formula & symmetry & system & method & remark & result \\
\hline
α-cristobalite SiO2(101) with a single-silanol density of 4.9 nm⁻² & - & band of the C-C stretch of CH bonded to two C and Ru (the lower in wavenumber of 2 such; one mode per cell) at the reacting site before the step O-Ru(C5H5)(CO)2* + H2O → O-Ru(OH)(CO)2* + CpH (earlier: RuCpEt(CO)2 binds at O-H and loses Et as C2H6), 1.6 nm² cell & rev-vdW-DF2 & such values missed their lab check in r2SCAN+rVV10 & ω_harm 1105 cm⁻¹ \\
amorphous InGaZnO4 surface model (OH coverage = 6.9 nm⁻²) & - & band of the O-H stretch of OH bonded to Ga and In (one mode per cell) at the reacting site after the step O-H* + O-AlCl2* → (O)2AlCl* + HCl (earlier: AlCl3 monomer binds at O-H and loses Cl as HCl), 1.2 nm² cell & r²SCAN+rVV10 & one small patch, and a learned potential made the glass; other bonds also changed, which the equation doesn't show; the product may have lower forms & average bond length for the stretching mode 0.962 angstrom; longitudinal interatomic force constant (Cartesian IFC) of the bond 49.7 eV/Å² \\
interstitial hydrogen in amorphous indium magnesium oxide (In:Mg = 5:1) & - & charge +1, as a hydroxyl whose O is bonded to In at 2.08 Å, In at 2.11 Å, with the next O 1.51 Å from H & r2SCAN meta-GGA & a learned potential made the glass; this method's wavenumbers just missed their lab check & harmonic O–H stretch wavenumber 2608 cm⁻¹; bond length d(O-H) 1.022 angstrom; Bader charge of H 0.62 e \\
4H-SiC & P63mc & Be on Si's site next to interstitial O, 4H polytype, charge -1, spin 1/2, on the quasi-cubic site of Si, about Cs symmetry, nucleus: Be with 1 O at 1.78 Å and 3 C at 1.82 to 1.92 Å, part of the defect, 2.47 Å from the atom with the most spin & PBEsol on HSE06 geometries & - & ⁹Be isotropic hyperfine interaction constant a -1.66 MHz; axial component b of the beryllium-9 hyperfine tensor (A∥ = A_iso + 2b) -0.58 MHz; quadrupole interaction constant eQV_zz/h for ⁹Be 1.34 MHz; net unpaired spin inside the atomic Voronoi polyhedron 0.008 electrons \\
atomic N on fluorinated rutile-type GeO2(110) bearing 5.6 atop and 5.6 bridge-bonded F per nm² & - & coverage 0.93 per nm² & rev-vdW-DF2//r²SCAN+rVV10 & not checked against measurements; depends on the slab's thickness; at best metastable, as a reacted form is lower in r2SCAN+rVV10 & adsorption energy, defined as E(adsorbate/surface) − E(surface) − E(free adsorbate) -0.08 eV; adsorption energy per half N2 molecule consumed, free N2 as reference 5.08 eV \\
bare α-Al2O3(1-102) & - & etch step *Al + *OH + HF(g) → *Al-F + H2O(g) (HF turning OH into H2O; once the site has reacted with 1 HF), 1.22 nm² cell & HSE06-D3(BJ)//r²SCAN+rVV10 & not checked against measurements; a lower path may exist & energy barrier from the adsorbed reactants to the transition state 1.09 eV; transition-state energy relative to the separated reactants -0.31 eV; reverse barrier from the adsorbed products 0.22 eV \\
C on O's site with added F near the interface of amorphous SiO2 on amorphous InGaZnO4 & - & 1.7 Å into the amorphous InGaZnO4 from interface 1 & r2SCAN meta-GGA & one site in one model; includes a wider rearrangement of the stack; an unsure charge correction; not checked against measurements & binding energy with respect to atomic F (positive = exothermic binding), q = +5 → +5 5.21 eV \\
bare Ru(0001) & - & band of the rock of CH2 bonded to C and three Ru (one mode per cell) at the reacting site after the step ZnEt2 → ZnEt* + Et*, 1.0 nm² cell & r²SCAN+rVV10 & such values missed their lab check in r2SCAN+rVV10; the product may have lower forms & ω_harm 618 cm⁻¹; harmonic band position after H → D exchange 464 cm⁻¹ \\
cubic zinc monoselenide & #216 & Se vacancy at the Se-core 30° Shockley partial, Burgers vector 1/6⟨112⟩, line along ⟨110⟩, glide plane (111), lowest core structure found, one defect per 16.0 Å of line & HSE06 on r²SCAN geometries & the same calculation in r2SCAN missed its lab check in Si & binding energy to the dislocation in charge state 0 (positive = attractive) 1.36 eV \\
fluorinated m-HfO2(001) with 7.6 bridging F/nm² & - & surface Hf atom (bonded to 4 O and 2 F, and to C of the adsorbate; 1.0 Å below the adsorbate-free surface's top heavy atom) beside intact adsorbed Ru(EtCp)2, coverage 0.95 per nm² & PBEsol ΔSCF on r²SCAN+rVV10 geometries & its lab check passed, but had no case like this; one of several forms of this termination; the surface is metastable, as it has a lower form; its calibration, in a metal, may not carry over; less sure, as electrons probably drifted into a level that the hole pulls down; less sure for a transition metal in a compound & Hf 4f7/2 binding energy (referenced to the vacuum level of the adsorbate-free surface, calibrated to one measured line) 22.16 eV \\
amorphous TiSi2O6 network & - & one Kr atom, at one cell's lowest site, centred 3.21 Å from the nearest atom of the undisturbed glass, closest contact Kr to O 3.25 Å, at rest & r²SCAN+rVV10 & a learned potential made the glass & rigid-host harmonic ω_max of the guest 70 cm⁻¹; 2nd highest harmonic vibrational wavenumber of the guest in the rigid glass 50 cm⁻¹; 3rd highest harmonic vibrational wavenumber of the guest in the rigid glass 40 cm⁻¹ \\
a-InGaZnO (In:Ga:Zn = 2:1:3) & - & Zn atom (bonded to 4 O at 1.94 to 1.97 Å), defect-free, quenched sample 6 & r2SCAN meta-GGA & such values missed their lab check; a learned potential made the glass & ⁶⁷Zn quadrupole coupling constant (C_Q) 17.7 MHz; quadrupolar asymmetry parameter ηQ 0.72 \\
Cl-terminated Si0.5Ge0.5(100)-(2×1) surface with one Cl per dimer atom & - & etch step (*GeCl)(*Si)2SiCl + H(g) → Si-H-Si, with the radical bridging the two atoms whose bond has parted (H• breaking the Si-Si back bond), at a site where one Si atom starts bonded to Cl at 2.05, Si at 2.35, Si at 2.36, Ge at 2.47 Å, 1.22 nm² cell & RPBE//r²SCAN+rVV10 & not checked against measurements; its electronic state is in doubt; one random arrangement of the alloy & reaction energy relative to the separated reactants -0.45 eV \\
adsorbate-free W(110) & - & Ru atom (bonded to 8 C, and to W of the surface) of intact adsorbed RuCpEt(CO)2, coverage 0.88 per nm² & PBEsol ΔSCF on r²SCAN+rVV10 geometries & not checked against measurements; less sure for a transition metal in a compound & core-level Ru 3d5/2 binding-energy shift (relative to Ru bonded to 8 C in gaseous RuCpEt(CO)2, after adding the adsorbate-free surface's work function) -1.65 eV \\
Ni interstitial in amorphous SiBCN with an H content of 8% & - & mean over cells' lowest sites & HSE06 on r²SCAN geometries & not checked against measurements; the glass is a bond-switching model; the guest binds to a flaw of the glass in some cells; charge or spin leaves the guest in some cells & donor level (+1/0) above Ev 1.57 eV \\
Si(110) surface with each topmost Si atom bonded to one H atom & - & etch step (*Si)Si(OH)3 + H2O(g) + H2O(g) → *SiH + H2O(g) + Si(OH)4(g) (H2O breaking the last Si-Si back bond, with a second H2O as the proton's relay; once the site has reacted with 2 H2O), 1.25 nm² cell & RPBE//r²SCAN+rVV10 & not checked against measurements & combined adsorption energy E_ads of both molecules in the pre-reaction complex (negative if favourable) -0.45 eV \\
MoN & Pnma & Au on N's site, rich limits set by the pure elements or spontaneous vacancies, ignoring other compounds & r2SCAN meta-GGA & not checked against measurements; the perfect host can distort, which makes this less sure & solution energy of Au under Mo-rich conditions, relative to bulk Au 6.49 eV; solution energy of Au under N-rich conditions, relative to bulk Au 7.51 eV \\
aluminium nitride & - & defect pair of C on the N site and Hf on the Al site, charge -1, spin 1/2, about Cs symmetry, nucleus: Hf with 1 C at 2.05 Å and 3 N at 2.06 to 2.14 Å, part of the defect and with the most spin & r²SCAN on HSE06 geometries & - & net unpaired spin inside the atomic Voronoi polyhedron 0.266 electrons \\
the reaction SiH2Cl2* → SiH2Cl* + Cl* on Ru/Si-terminated CsCl-type RuSi(110) precovered with 16.5 Ru per nm² & - & 0.97 nm² cell & harmonic transition-state theory on RPBE//rev-vdW-DF2 & the surface itself rearranges; the program warned about an electronic state; a lower path, on which other bonds change too, may exist; the path may rise further; only an estimate, as no saddle converged & base-10 logarithm of the reactive sticking coefficient at 300 °C -5.9 \\
cubic Cu-Pd compound CuPd & #221 & brittle cleavage parallel to the (111) crystallographic plane, cut between atomic planes 0.86 Å apart, with Cu outermost on one side and Pd on the other & r2SCAN meta-GGA & - & cleavage stress σ at an opening of 0.15 Å (unrelaxed) 12.7 GPa; cleavage stress σ at an opening of 0.3 Å (unrelaxed) 19.2 GPa; cleavage stress σ at an opening of 0.45 Å (unrelaxed) 22.1 GPa; cleavage stress σ at an opening of 0.6 Å (unrelaxed) 22.8 GPa; cleavage stress σ at an opening of 0.8 Å (unrelaxed) 21.9 GPa; cleavage stress σ at an opening of 1.05 Å (unrelaxed) 19.4 GPa \\
indium monophosphide & - & defect pair of C on the P site and a vacancy on the P sublattice, charge +1, spin 1/2, about Cs symmetry & DD-PBE0 on HSE06 geometries & this charge is never the stable one & combined contribution of all carbon atoms to the net spin magnetisation 0.01 electrons; combined contribution of all indium atoms to the net spin magnetisation 0.70 electrons; combined contribution of all phosphorus atoms to the net spin magnetisation 0.29 electrons \\
gallium monophosphide & - & Pt on the Ga site, charge -2, spin 1/2, about Cs symmetry, nucleus: P with 4 Ga at 2.35 to 2.38 Å, 5.88 Å from the atom with the most spin & DD-PBE0 on HSE06 geometries & - & net unpaired spin inside the atomic Voronoi polyhedron 0.013 electrons \\
diamond (carbon) & - & Co on a lattice site, charge -1, spin 1, about C3v symmetry, nucleus: C with 4 C at 1.52 to 1.56 Å, 2.49 Å from the atom with the most spin, mean of 3 alike & DD-PBE0 on HSE06 geometries & - & ¹³C Fermi contact term a -4.52 MHz; ¹³C anisotropic hyperfine parameter b (A∥ = a + 2b) 0.70 MHz; net unpaired spin inside the atomic Voronoi polyhedron -0.003 electrons \\
CCHCHCHC* dissociation into CHCHCHC* and C* on Rh(100) & - & - & RPBE//rev-vdW-DF2 & - & ETS − EIS, with the adsorbed reactant as initial state 1.15 eV \\
GaAl7N8 & Cm & Au on Ga's site, an ordered alloy & HSE06 hybrid DFT & - & spectral width of the emission at T = 300 K (h⁺ capture, initial q = -2) 0.50 eV \\
amorphous form of Ga2O3 & - & Ga atom (bonded to 5 O at 1.85 to 2.10 Å) (the higher in coupling of 2 such), defect-free, quenched sample 7 & r2SCAN meta-GGA & such values missed their lab check; a learned potential made the glass & ⁷¹Ga quadrupolar coupling constant C_Q -6.2 MHz; quadrupolar asymmetry parameter ηQ 0.60 \\
zinc monoxide & - & defect pair of N on the O site and Na on the Zn site, charge +2, spin 1, about C1 symmetry, nucleus: O with 1 N at 1.25 Å, 1 Zn at 2.11 Å and 1 Na at 2.21 Å, 1.25 Å from the atom with the most spin & HSE06 hybrid DFT & - & isotropic hyperfine interaction with the oxygen-17 nucleus -28.0 MHz; axial component of the ¹⁷O hyperfine tensor, (A∥ − A_iso)/2 28.2 MHz; ¹⁷O NQCC -7.13 MHz; electric field gradient asymmetry parameter 0.17; net unpaired spin inside the atomic Voronoi polyhedron 0.602 electrons; s-orbital spin population in the atom's PAW sphere 0.010 electrons \\
wurtzite GaN co-doped with Mg (6.25% of cation sites) and Mo (2.08% of cation sites) & - & stress-free, one quasi-random Ga44Mg3MoN48 cell & DFT-LDA & the same calculation in HSE06 missed its lab check & computed band-gap energy (counting any defect levels) 0.99 eV \\
gas-phase dissociative electron attachment e⁻ + La(NH2)(OiPr)2 → La(OiPr)2⁻ + NH2 & - & - & r²SCAN-D4//ωB97X-D3(BJ) & not checked against measurements & thermochemical reaction threshold ΔE(0 K) 3.12 eV \\
trigonal divanadium nitride & #162 & Au on the vanadium site, rich limits set by the pure elements or spontaneous vacancies, ignoring other compounds & PBEsol on r²SCAN geometries & not checked against measurements & solution energy of Au under V-rich conditions, relative to bulk Au 4.43 eV; solution energy of Au under N-rich conditions, relative to bulk Au 2.75 eV \\
Al_n cluster (n = 4) adsorbed on a 1T-phase HfS2 monolayer & - & unreacted with the surface & rev-vdW-DF2 & the same calculation in r2SCAN+rVV10 missed its lab check; the flat form isn't level & ΔE(upright or heaped − flat-lying) -0.03 eV \\
gallium monoarsenide & - & defect pair of Si on the Ga site and a vacancy on the Ga sublattice, charge -1, spin 1/2, about C1 symmetry, nucleus: As with 3 Ga at 2.45 Å, with the most spin & r²SCAN on HSE06 geometries & rough, as it's sensitive to the k-mesh & ⁷⁵As NQCC 57.9 MHz \\